Calculated properties

We ran r²SCAN+D3(BJ) on CdI2 (P42/nmc) and found that its elastic stiffness coefficient c33 is 14.34 GPa, its elastic stiffness coefficient c44 is 6.89 GPa and its Poisson's ratio from the Hill-averaged bulk and shear moduli is 0.310. Experiment gives CdI2 (CdI2 type, P-3m1) a Poisson's ratio of 0.305 (298 K, Hill average from single-crystal constants, Brillouin scattering).
We ran GGA-PBE on CuAu-ordered AlGaN2 (P-4m2) and found that its elastic stiffness coefficient c33 is 263.4 GPa and its elastic stiffness coefficient c44 is 158.9 GPa.